First-principles data

Calculations on the (001) rock-salt holmium bismuthide surface (thickness t = 6.3 Å) with PBE (remark: doubtful: the cells may be in different spin or electronic states, so their differences needn't come from the stated change) yield a magnetic moment of 1.97 μB/atom.